Calculated properties

Crystal  Symmetry  Case  Functional  Remark  Computed bandgap energy [eV]
Au2InSb  Pmmn  (100) surface plane, 6.6 Å film  DFT (LDA)  -  0.00
AlNa2F5  C2/m  -  DFT-HSE06  -  8.68
Sc3As2S  Immm  -  DFT-HSE06  -  0.00
Al3AgAs2Te2  P-4m2  -  DFT-PBEsol  -  0.80
VAgAl2  P4/mmm  -  HSE12s  -  0.00
PdTeSe  P21/m  (010) surface plane, 11.7 Å film  HSE12s  -  0.00
Ti10SiGe  C2/m  -  SCAN+rVV10  -  0.00
FeRu3Sc4  I4/mmm  -  DFT-r2SCAN  -  0.00
Co4IrFe  Pmmm  (110) surface plane, 8.2 Å film  DFT-HSE06  not the ground state  0.00
MgBeZn2Te4  P3m1  (11-20) surface, 10.6 Å film  DFT-HSE06  -  2.96
Cu2Ta  P6/mmm  -  r²SCAN+SOC  -  0.00
Ca2Cu2Ga  -  (100) film, about 8 Å thick  HISS  -  0.00
Al2Rh4FeAg  P4/mmm  -  DFT-HSE06  -  0.00
ordered Mg0.75Zn0.25O  P4/nmm  (100) surface plane, 6.0 Å film  vdW-DF3-opt2  -  1.21
Bi2CaS4  R-3m  -  HISS  -  2.25
Ni3Pt2Y  P6/mmm  -  DFT-HSE06  -  0.00